DFT results

We ran DFT-HSE06 on orthorhombic ordered Al0.625Ga0.375N (space group C222, #21) (uniaxially strained by +1.5% along [100], zero transverse strain) and found that its calculated smallest direct gap is 3.703 eV, its energy relative to the unstrained cell is 3.302 meV/atom and its uniaxial stress, positive in tension is 8.441 GPa.
We ran DSH on rhombohedral BrCaPSr (space group R3m, #160) and found that its calculated smallest direct gap is 2.918 eV.
We ran N12 on monoclinic CaGe2O8Pb3 (space group C2, #5) and found that its calculated smallest direct gap is 3.135 eV.
When monoclinic C10H6Ga2F4N4 (space group C2/m, #12) is calculated with HISS, the calculated smallest direct gap is 5.334 eV.
When Al5Ga3Sb4As4 (space group Cm) is calculated with DFT-HSE06, the calculated smallest direct gap is 0.725 eV and the hole mass (harmonic mean over directions) is 0.232 m_e.
When monoclinic Ba2LaNbO6 (space group C2/m, #12) (ε_[010] = -3%, uniaxial) is calculated with DFT-HSE06, the calculated smallest direct gap is 4.751 eV, the energy relative to the unstrained cell is 7.123 meV/atom and the uniaxial stress, positive in tension is -4.599 GPa.
We ran QSGW on NaP3O8 (space group C2/m) (-1% uniaxial strain along [001]) and found that its calculated smallest direct gap is 9.751 eV.
When Sb4SeO7 (space group P-1) is calculated with HSE06+D3(BJ), the calculated smallest direct gap is 1.012 eV.
We ran DFT-HSE06 on monoclinic AuCuK2Te2 (space group C2/m, #12) and found that its calculated smallest direct gap is 2.302 eV.
When triclinic C18H4F4N4S4 (space group P-1, #2) is calculated with HISS, the calculated smallest direct gap is 2.578 eV and the hole mass (harmonic mean over directions) is 2.768 m_e.
We ran DFT-PBEsol on tetragonal GeSc2Te4 (space group I-4, #82) (at the lattice parameters of GeIn2Te4) and found that its calculated smallest direct gap is 0.867 eV.
In the lab, HgSe (F-43m) shows a band gap of 0.0 eV (zero-gap material). When cinnabar-type mercury(II) selenide is calculated with HSE06+D3(BJ), the calculated smallest direct gap is 1.522 eV and the median energy of the optical transitions is 4.250 eV.
We ran DFT-r2SCAN on rhombohedral ordered AlP0.5As0.5 (space group R3m, #160) and found that its calculated smallest direct gap is 2.620 eV.
We ran DFT-r2SCAN on monoclinic Ge5O12Si (space group Cm, #8) (under 1.5 GPa pressure) and found that its calculated smallest direct gap is 4.327 eV.
We ran GW (G0W0 from HSE06) on monoclinic AgHgKS2 (space group C2/m, #12) (-1.5% equibiaxial strain in (010)) and found that its calculated smallest direct gap is 1.523 eV.
When monoclinic Li2MgNa2Te4Zn (space group Cm, #8) (ε_[010] = +2.4%, uniaxial) is calculated with DFT-HSE06, the calculated smallest direct gap is 1.923 eV, the hole mass (harmonic mean over directions) is 0.547 m_e, the energy relative to the unstrained cell is 2.072 meV/atom and the uniaxial stress, positive in tension is 1.006 GPa.